compound	space group	case	functional	remark	result
a-HfO₂ slab with 6.7 surface OH per nm²	-	reaction [C4H12NSi]* + Ru(tmm)(CO)3 → [C4H12NSi]Ru(tmm)(CO)2* + CO (Ru(tmm)(CO)3 = tricarbonyl(trimethylenemethane)ruthenium) at a full inhibitor layer of bis(dimethylamino)dimethylsilane (bound by SiMe2(NMe2)2 + H* → SiC4H12N* + C2H7N; 1.7 per nm²), 1.19 nm² of surface per supercell	ωB97M-V//r²SCAN+rVV10	not checked against measurements; one patch of a glass that a learned potential made	ΔE, separated reactants → adsorbed products 0.71 eV; energy of the separated products relative to the separated reactants 0.72 eV
amorphous Al₂O₃ with an amorphous HfO₂ overlayer	-	Hf atom (bonded to 6 O at 2.00 to 2.44 Å and 1 Hf at 3.60 Å; 1.9 Å from the defect's centre; 3.7 Å into the amorphous HfO2 from the interface) at an O vacancy (charge 0; 4.1 Å into the amorphous HfO2 from the interface) in a stack	r²SCAN ΔSCF on HSE06 geometries	atoms' shifts narrowly missed their lab check; one small model of the interface; the frozen core made Hf's shifts 21% too large in test molecules	ΔE_B(Hf 4f) relative to the same atom in the defect-free system -0.81 eV
aqueous half-reaction [VO(H2O)5]²⁺ + H⁺ + e⁻ ⇌ [V(OH)(H2O)5]²⁺	-	-	LC-ωPBE-D3(BJ)/SMD//B3LYP-D4 with no outer waters	the same calculation in ωB97M-V/SMD missed its lab check; the method's mean absolute error on like measurements is 0.44 V	standard reduction potential vs. SHE 0.65 V
AlTa₂C	P6₃/mmc	Co interstitial migration	DFT-r2SCAN	-	magnetic moment of Co at the transition state 0.81 μB; defect relaxation volume in the saddle-point configuration 8.8 Å^3; minimum Co-Al distance at the transition state 2.20 Å; minimum Co-Ta distance at the transition state 2.47 Å
aqueous conversion of [Al(C6H13NO4)(OH)(H2O)4]²⁺ (octahedral, singlet, ligand bound by 1 carboxyl O, protonated at alcohol O ×2 and amine N) to [Al(C6H12NO4)(H2O)3]²⁺ (octahedral, singlet, ligand bound by 1 alcohol OH, 1 amine N and 1 carboxyl O, protonated at alcohol O and coordinated alcohol O)	-	balanced by liquid water; ligand, in any protonation state: bicinate	ωB97M-V/SMD//B3LYP-D4 with no outer waters	not checked against measurements	standard Gibbs free energy change at 25 °C -0.6 kJ mol⁻¹
the reaction NH2* → NH* + H* on N-terminated ε-TaN(10-11)	-	-	optB88-vdW//rev-vdW-DF2	the same calculation in rev-vdW-DF2 missed its lab check	E_a from the adsorbed reactant 1.06 eV
HfN	Fm3̄m	O interstitial (Oᵢ), most stable position, O coordination: 4 Hf + 4 N, O source: O₂(g)	RPBE on rescaled r²SCAN geometries	not checked against measurements	E_sol (no ZPE) -0.21 eV; E_sol incl. r2SCAN ZPE -0.13 eV
K2SnBi	Pbcm	r2SCAN structure, axes c < a < b	r²SCAN + SOC	without dispersion, so weakly bound layers or chains may lie too far apart	average carrier speed at the Fermi level 7.15 ×10⁵ m/s